Calculated properties

RPBE run on C diffusion along the Σ17 (410)[001] symmetric tilt grain boundary in fcc Ag (remark: the same calculation in r2SCAN missed its lab check) finished: E_seg relative to the most stable bulk Ag site (negative = bound) = -0.47 eV